Computed values

- tetragonal lithium manganese orthosilicate (I4̄, no. 82): r2SCAN+U mass per unit volume 3.14 g cm⁻³, energy relative to the most stable decomposition products 30 meV/atom
- tetragonal Au₂WNb₂ (I4/mmm, no. 139): r²SCAN net spin moment 0.00 μB per atom
- CoS2 (Pa-3), u: 8.1, j: 0.5, double counting: fixed, kelvin: 600: PBEsol+DMFT at 600 K with U = 8.1 eV, J = 0.5 eV and a fixed double counting DMFT magnetic-ion character of the band-edge states (lesser of the two edge values, 0 if there is no gap or a broad band defines it) 0.0 %
- CsMgAs (P4/nmm): GGA-PBE atomic volume 32.4 Å³ per atom
- tetragonal MnRb₂Br₄ (I4/mmm, no. 139): HSE computed smallest direct gap 4.92 eV
- triclinic Cr₃O₈ (P1̄, no. 2): r2SCAN+U atomic volume 13.7 Å³ per atom
- rhombohedral Cr₂MnNiO₆ (R3, no. 146): r2SCAN+U ΔHf -2.01 eV per atom
- tetragonal CrRaSi₂O₆ (P4/mmm, no. 123): r2SCAN+U largest atomic magnetic moment 2.88 μB, μ0M 0.00 T, energy of the lowest non-ferromagnetic order relative to the ferromagnetic state -378 meV per magnetic atom
- monoclinic CeBr₂Cl₂ (P2/c, no. 13): r2SCAN+rVV10 net spin moment 0.00 μB per atom
- cubic nickel monoxide (Fm3̄m, no. 225): r2SCAN linear response, Monte Carlo Néel temperature from linear-response theory 434 K; vs experiment: Néel temperature 250 °C, or 523 K (approximate)
- SrMgF4 (Cmc21): HSE computed smallest direct gap 9.07 eV, mass per unit volume 3.85 g cm⁻³, energy relative to the most stable decomposition products 22 meV/atom; vs experiment: SrMgF4 (Cmcm): density 3.9 g/cm³ (X-ray density, X-ray powder diffraction)
- Y2Co3Al (R-3m): r²SCAN largest atomic magnetic moment 1.72 μB, μ0M 0.45 T, magnitude of the spin polarisation P at the Fermi energy 19 %, energy of the lowest non-ferromagnetic order relative to the ferromagnetic state 9 meV per magnetic atom